First-principles data

## AlIr [Pm-3m], Zn_Al center
r2SCAN meta-GGA results
Bader charge of Zn: 0.64 e
magnetic moment of Zn: 0 μB
relaxation volume: -0.3 Å³
shortest Zn-Ir distance: 2.62 Å
shortest Zn-Al distance: 2.98 Å

## ditungsten carbide [P-31m], Zn interstitial migration
r2SCAN meta-GGA results
Bader charge of Zn (in the lowest state): -0.09 e
magnetic moment of Zn (in the lowest state): 0 μB
relaxation volume (in the lowest state): 11.6 Å³
shortest Zn-C distance (in the lowest state): 2.27 Å
shortest Zn-W distance (in the lowest state): 2.44 Å

## Zn atom dissolved interstitially in amorphous Ti38B25N37, relaxed from the largest voids, mean over sites
r2SCAN meta-GGA results
remark: a learned potential made the glass
Bader charge of Zn (at the easiest hop's saddle): 0.38 e
Bader volume of Zn (at the easiest hop's saddle): 13.3 Å³
magnetic moment of Zn (at the easiest hop's saddle): 0 μB
distance from Zn to its nearest atom (at the easiest hop's saddle): 2.06 Å

## an extra Zn atom in borophosphosilicate glass with three B and two P to 14 Si, charge +2, mean over cells' lowest sites
r2SCAN meta-GGA results
remark: the glass is a bond-switching model
Bader charge of Zn: 1.46 e
net spin moment: 0.0 μB

## rhodium aluminide [Pm-3m], vacancy-mediated migration of Zn, on Al's site, paired with a vacancy of Al
r2SCAN meta-GGA results
Bader charge of Zn (in the lowest state): 0.45 e
magnetic moment of Zn (in the lowest state): 0 μB
relaxation volume (in the lowest state): -6.4 Å³
shortest Zn-Rh distance (in the lowest state): 2.59 Å
shortest Zn-Al distance (in the lowest state): 2.95 Å

## Zn atom dissolved interstitially in amorphous GeO2, charge +1, mean over cells' lowest sites
r2SCAN meta-GGA results
remark: a learned potential made the glass; charge or spin leaves the guest in some cells
Bader charge of Zn: 1.37 e
net spin moment: 1 μB

## bare (10-10) facet of hexagonal wurtzite ZnO, surface Zn atom (bonded to 3 O, and to F of the adsorbate; 1.0 Å below the adsorbate-free surface's top heavy atom; one of 3 alike) beside reacted MoF6 (split into F5MoO (with O from the slab, on Zn) and F (on Zn)), coverage 0.75 per nm²
r2SCAN on r2SCAN+rVV10 geometries results
remark: other products may be lower
Bader charge of Zn (ground state): 1.30 e
Bader charge of Zn (with the core hole, counting its charge): 1.90 e
range of the initial-state Zn 2p3/2 shifts over the like atoms (highest less lowest): 0.43 eV

## Mo2C [Pbcn], Zn on Mo's site
r2SCAN meta-GGA results
Bader charge of Zn: 0.57 e
magnetic moment of Zn: 0 μB
relaxation volume: -0.5 Å³
shortest Zn-C distance: 2.16 Å
shortest Zn-Mo distance: 2.75 Å

## added Zn atom in a-SiOCN (11% H), charge 0, mean over cells' lowest sites
r2SCAN meta-GGA results
remark: the glass is a bond-switching model
Bader charge of Zn: 0.82 e
net spin moment: 0.0 μB

## Ti2CN [I41/amd], Zn_C center, an ordered alloy
r2SCAN meta-GGA results
Bader charge of Zn: -0.82 e
magnetic moment of Zn: 0 μB
relaxation volume: 10.1 Å³
shortest Zn-Ti distance: 2.32 Å

## an extra Zn atom in amorphous Ni50Zr50, relaxed from the largest voids, mean over sites
r2SCAN meta-GGA results
remark: a learned potential made the glass
Bader charge of Zn (at the easiest hop's saddle): -0.58 e
Bader volume of Zn (at the easiest hop's saddle): 16.9 Å³
magnetic moment of Zn (at the easiest hop's saddle): 0 μB
distance from Zn to its nearest atom (at the easiest hop's saddle): 2.33 Å

## dinickel silicide [Pnma], Zn_Si center
r2SCAN meta-GGA results
Bader charge of Zn: 0.29 e
magnetic moment of Zn: 0 μB
relaxation volume: 1.5 Å³
shortest Zn-Ni distance: 2.37 Å
shortest Zn-Si distance: 3.03 Å